First-principles data

Q: What does DFT-HSE06 give for a neutral C interstitial in V3Pd2 in I4/mmm (25-atom cell, from the pure elements) (remark: doubtful: it includes the strain energy of another functional's geometry)?
A: The ΔE_f is -0.46 eV.